Simulation summary

## ordered Ga<sub>0.75</sub>Al<sub>0.25</sub>As in #156
r2SCAN results
volume: 22.9 Å³ per atom

## Al4TeSe2S in P3m1
PBE+D3(BJ) results
volume: 25.1 Å³ per atom